## reaction Ru(C2H5)Cp(CO)2* → Ru(cyclo[CCHCHCHCH])(C2H5)(CO)2* + H* on Ru(10-15) precovered with 1.8 (Cp) per nm², periodic surface cell of 1.69 square nanometres
optB88-vdW//rev-vdW-DF2 results
remark: the same calculation in rev-vdW-DF2 missed its lab check on clean surfaces' barriers; it binds differently on the clean surface
TS energy shift, covered minus clean surface, gas-referenced: 0.17 eV

## Langmuir–Hinshelwood step MoOCl3* + Si* → MoOCl2* + SiCl* on the (110) surface of Mo precovered with 10.7 Si per nm², periodic surface cell of 1.12 square nanometres
r2SCAN+rVV10//rev-vdW-DF2 results
remark: the same calculation in rev-vdW-DF2 missed its lab check on clean surfaces' barriers; the surface itself rearranges
TS energy shift, covered minus clean surface, gas-referenced: 2.54 eV

## reaction Ir(cod)(Cp)* → Ir(Cp)* + cod* on Ir(111) precovered with 7.4 O per nm², 1.61 nm² cell, cod: 1,5-cyclooctadiene
rev-vdW-DF2 results
remark: this method missed its lab check on clean surfaces' barriers; DFT didn't follow the whole path; the clean surface's value is doubtful
TS energy shift, covered minus clean surface, gas-referenced: -0.55 eV

## the reaction RhCp(CO)2* → Rh(CO)2* + (Cp)* on Rh(211) precovered with 7.9 O per nm², 1.78 nm² cell
optB88-vdW//rev-vdW-DF2 results
remark: the same calculation in rev-vdW-DF2 missed its lab check on clean surfaces' barriers; the layer rearranges into a higher form than its reference, and a lower one may exist; the clean surface's value is doubtful
TS energy shift, covered minus clean surface, gas-referenced: 2.85 eV